PBE+D4 run on GaBNP (R3m), (11-20) surface, 9.6 Å film finished: electron affinity = 4.15 eV
DFT (PBEsol) run on Y2Sc5N7 (R-3m), neutral point defect V_Sc (site 3 of 3), 42-atom cell, chemical potentials of the pure elements finished: formation energy = 9.79 eV
r2SCAN meta-GGA run on ZrTi2C3 (P-3m1), neutral point defect V_C (next to 6 Ti), supercell of 24 atoms finished: mean outward shift of the defect site's first shell of neighbours = 0.087 Å, largest shift of a host atom = 0.087 Å
RPBE run on InGaSbAs (R3m), (11-20) surface, 8.8 Å film finished: electron affinity = 3.89 eV